DFT results

PBEsol gives ordered Ge0.25Si0.75O2 in P3, No. 143 (ε = -4.5% along [1-100], all other strain components zero) a mean NN distance of 1.630 Å, a shortest bond length from Ge to its first coordination sphere of 1.727 Å and a longest Ge bond length in the first coordination shell of 1.745 Å.
PBEsol gives ZrNi4Zn in F-43m (+1.6% biaxial strain in the (110) plane, other dimensions held) a mean NN distance of 2.501 Å, a shortest bond length from Ni to its first coordination sphere of 2.347 Å and a longest Ni bond length in the first coordination shell of 2.420 Å.
PBE predicts that Cd3Al in P4/mmm (on the lattice of Ga3Al) has a mean NN distance of 2.907 Å and a mean distance d_avg of the 12 nearest atoms from the Cd site of 2.965 Å.
PBEsol gives PtNiSi2 in Pmn21, No. 31 (ε = +2.4% along [100], all other strain components zero) a mean NN distance of 2.362 Å, a shortest bond length from Si to its first coordination sphere of 2.352 Å and a longest Si bond length in the first coordination shell of 2.785 Å.